Simulation summary

- alpha-Sn (space group Fd-3m): r2SCAN+D4 G (polycrystalline average) 26.0 GPa, polycrystalline Young's modulus E 65.3 GPa, isotropic Poisson's ratio 0.254, elastic tensor component C11 68.2 GPa, elastic tensor component C12 32.2 GPa, elastic tensor component C13 32.2 GPa [measured: C11 = 69 GPa (gray tin, 300 K), C12 = 29.3 GPa (gray tin); Sn (I41/amd): shear modulus = 19 GPa (single crystal); Sn (tetragonal, I41/amd): Poisson's ratio = 0.33 (298 K); Sn (β (tetragonal), I41/amd): Young's modulus = 44 GPa]